Calculated properties

* Al₄Co₅Ta in P4/mmm, tetragonal: BLYP calculated energy band gap 0.00 eV
* GeSi₂ in I4₁/amd, tetragonal, (100) surface plane, 7.8 Å film, hydrogen-capped: HSE12s conduction band minimum below the vacuum level 3.18 eV